trigonal As1 Mn1 O6 Sr1 (No. 149), neutral O_{i}, supercell of 27 atoms
functional: r²SCAN
remark: doubtful: the run may have ended in a false, metastable or unconverged electronic or spin state
N(E) within ~0.4 eV of E_F: 0.262 states/eV per atom
spin polarization around the Fermi energy: 81.97 %
total magnetic moment per cell: 8 μ_B
max. atomic spin moment m_s: 2.428 μ_B

tetragonal Ag2 As1 Mg1 S4 (No. 82), neutral V_{Mg}, supercell of 32 atoms
functional: HSE06
N(E) within ~0.4 eV of E_F: 0.257 states/eV per atom